1. (11-21)-oriented BaPd3Ag2 surface (space group P6/mmm): DFT-r2SCAN work function φ 3.9 eV